Computed values

We ran r2SCAN on orthorhombic PdNi3Cr3 [Amm2] and found that its E_f is -0.01 eV/atom.
When a (311)-oriented surface of cubic InCsCl3 [Fm-3m] is calculated with r2SCAN (remark: perhaps lowered by a distortion), the specific surface energy is 0.17 J/m^2.
We ran r2SCAN on cubic Zn4Te3Se [P-43m] and found that its bulk modulus B_0 is 53 GPa.
When SrCuAsF7 [P-1] is calculated with r2SCAN (remark: the magnetic order is undecided), the largest local moment is 0.78 μ_B, the magnetization is 0.08 T and the energy of the lowest non-ferromagnetic order relative to the ferromagnetic state is -0.2 meV per magnetic atom.
We ran HSE06 on monoclinic N2S3Cl2 [P21] and found that its calculated lowest direct bandgap is 1.91 eV.
When a (110)-oriented surface of tetragonal CoSr2N2 [I4/mmm] is calculated with r2SCAN, the ionisation energy is 3.52 eV.
When a (10-14)-oriented surface of rhombohedral Sn2TeS [R-3m] is calculated with r2SCAN+rVV10, the ionisation energy is 4.08 eV.
We ran diffusion Monte Carlo on cohesion (with LDA's fixed nodes) on AlPS4 [I-4] and found that its E_coh (DMC) is 3.83 eV/atom.
When orthorhombic W2CuO6 [Immm] is calculated with r2SCAN, the E_f is -1.96 eV/atom.
When orthorhombic Fe2ZnGeN4 [Pmn21] is calculated with r2SCAN, the calculated lowest direct bandgap is 1.74 eV.
We ran r2SCAN on tetragonal MnVH4 [I41/amd] and found that its ρ_calc is 4.49 g/cm^3, its decomposition energy (negative if stable) is 6 meV atom⁻¹, its cohesive energy is 3.04 eV/atom and its D(E_F) is 0.16 per eV per atom.
When VZnC [C2/m] is calculated with r2SCAN, the average volume per atom is 10.9 Å3/atom.
We ran r2SCAN+U on TlFeO(CO3) [Pbcm] and found that its magnetic moment is 0.00 μB/atom.
When orthorhombic WZrO4 [Imm2] is calculated with r2SCAN, the magnetic moment is 0.00 μB/atom.
We ran r2SCAN+U on rhombohedral VMg2CaO4 [R-3m] and found that its largest local moment is 2.23 μ_B, its magnetization is 0.00 T and its energy of the lowest non-ferromagnetic order relative to the ferromagnetic state is -178 meV per magnetic atom.
When tetragonal GaPtSi [P4/nmm] is calculated with r2SCAN, the shear modulus G is 20.5 GPa and the Young's modulus E is 58.7 GPa.
We ran r2SCANh on triclinic Ir2BaO5 [P-1] and found that its largest local moment is 0.43 μ_B and its magnetization is 0.00 T.
We ran r2SCAN on monoclinic B5O3N3 [Cc] and found that its magnetic moment is 0.00 μB/atom.
We ran r2SCAN on Mn7W2N9 [C2] and found that its average volume per atom is 12.3 Å3/atom.
We ran r2SCAN on tetragonal Pd4Ni2Te [P4/mmm] and found that its average volume per atom is 15.9 Å3/atom.
When a (100)-oriented surface of orthorhombic SnLi2Te3 [Cmc21] is calculated with r2SCAN+rVV10, the ionisation energy is 5.50 eV.
We ran r2SCAN+rVV10 on rhombohedral AlAg2IO6 [R3] and found that its bulk modulus B_0 is 120 GPa.
We ran r2SCAN on monoclinic HfScLaCaO6 [P21] and found that its average volume per atom is 13.1 Å3/atom.
When Mn2FeSe3 [P4/nmm] is calculated with r2SCAN, the E_f is -0.70 eV/atom.
We ran r2SCAN on Mn3SnC [Pm-3m] and found that its E_f is -0.09 eV/atom.
We ran r2SCAN+rVV10 on trigonal Bi4Zn3NiSc [P3] and found that its E_f is -0.19 eV/atom.
When triclinic NiTeSe5 [P1] is calculated with r2SCAN+rVV10, the largest local moment is 1.21 μ_B and the magnetization is 0.00 T.
When orthorhombic SnIr5VScB2 [Pmc21] is calculated with r2SCAN, the ρ_calc is 14.41 g/cm^3, the decomposition energy (negative if stable) is 116 meV atom⁻¹, the cohesive energy is 6.56 eV/atom and the D(E_F) is 0.21 per eV per atom.
When linnaeite (Co3S4) (double counting: fixed, bands: r2scan, kelvin: 600) is calculated with r2SCAN+DMFT at 600 K with a fixed double counting, the magnetic-ion contribution to the states at the poorer edge of the DMFT gap (0 if there is no gap or a wide band sets it) is 0.00 %.
We ran r2SCAN+rVV10 on monoclinic Bi2CaO4 [C2/m] and found that its magnetic moment is 0.00 μB/atom.
We ran r2SCAN+rVV10 on PtC [R-3m] and found that its ρ_calc is 16.05 g/cm^3, its decomposition energy (negative if stable) is 284 meV atom⁻¹, its cohesive energy is 6.63 eV/atom and its D(E_F) is 0.27 per eV per atom.
When interstitial Li in Ta2NbO8 [C2/m] is calculated with r2SCAN, the effective volume of one added lithium atom is 0.6 Å³ and the change in total magnetic moment of the cell on adding one Li atom is 0.00 μ_B.